DFT results

r2SCAN gives Hf6NO (R-3) an electronic density of states near the Fermi level (within about 0.4 eV) of 0.476 states/eV per atom. rev-vdW-DF2 gives In5SbS4Te5 (P3m1) an electronic density of states near the Fermi level (within about 0.4 eV) of 0.259 states/eV per atom. optB88-vdW predicts that W4Te7S (Pm) has an electronic density of states near the Fermi level (within about 0.4 eV) of 0.269 states/eV per atom. TASK predicts that Pd8Sn3Pb (Pm) has an electronic density of states near the Fermi level (within about 0.4 eV) of 0.336 states/eV per atom. LDA predicts that intermetallic BaPb3 (R-3m) has an electronic density of states near the Fermi level (within about 0.4 eV) of 0.523 states/eV per atom. r2SCAN predicts that Ba4Pd4Li3CuZn4 (R3m) has an electronic density of states near the Fermi level (within about 0.4 eV) of 0.498 states/eV per atom, a Hill shear modulus of 14.97 GPa, a Hill-averaged Young's modulus of 40.12 GPa, a single-crystal elastic constant C11 of 79.51 GPa, a single-crystal elastic constant C12 of 42.41 GPa and a single-crystal elastic constant C13 of 21.50 GPa. PBEsol predicts that CaYCo (Cmcm) (spins alternating (100) planes) has an electronic density of states near the Fermi level (within about 0.4 eV) of 1.164 states/eV per atom, a maximum site-projected spin moment of 0.418 μB and an energy relative to the ferromagnetically initialized state of 3.25 meV per Co atom. PBEsol gives Mg7CuO8 (magnesium copper oxide) (P4/mmm) an electronic density of states near the Fermi level (within about 0.4 eV) of 0.123 states/eV per atom, a spin polarization P close to the Fermi level of -18.22 %, a Hill shear modulus of 112.7 GPa, a Hill-averaged Young's modulus of 274.7 GPa, a single-crystal elastic constant C11 of 285.7 GPa and a single-crystal elastic constant C12 of 95.15 GPa. SOGGA predicts that intermetallic Ni7PtSn8 (P-3m1) (-2.25% axial strain along [1-100] at fixed cross-section) has an electronic density of states near the Fermi level (within about 0.4 eV) of 0.458 states/eV per atom. SG4 gives YScZr6Cu4 (Pmm2) an electronic density of states near the Fermi level (within about 0.4 eV) of 0.930 states/eV per atom. r2SCAN predicts that Y3Co7Cu2 (R-3m) (on the lattice of Y3Co7Pt2) has an electronic density of states near the Fermi level (within about 0.4 eV) of 0.761 states/eV per atom, a spin polarization P close to the Fermi level of -47.07 % and a maximum site-projected spin moment of 1.694 μB. r2SCAN gives intermetallic NbAuGa (P-6m2) (with the lattice vectors of ZrAuGa) an electronic density of states near the Fermi level (within about 0.4 eV) of 0.762 states/eV per atom. LDA gives NbPt4Se8Te2 (P3m1) an electronic density of states near the Fermi level (within about 0.4 eV) of 0.355 states/eV per atom. rev-vdW-DF2 gives WTiMo2Te8 (tungsten titanium molybdenum telluride) (Imm2) (uniaxial [010] strain of +2.4%) an electronic density of states near the Fermi level (within about 0.4 eV) of 0.504 states/eV per atom, a ΔE vs. the undeformed cell of 1.350 meV/atom and an axial stress under uniaxial loading (tensile positive) of 0.759 GPa. HSEsol predicts that Zr3Bi2As (zirconium bismuth arsenide) (Cmcm) (with the lattice vectors of Zr3Bi2Sb) has an electronic density of states near the Fermi level (within about 0.4 eV) of 0.448 states/eV per atom. HSE06 gives ordered MgTe0.25Se0.25S2.5 (P-1) (external pressure of 2 GPa) an electronic density of states near the Fermi level (within about 0.4 eV) of 0.132 states/eV per atom.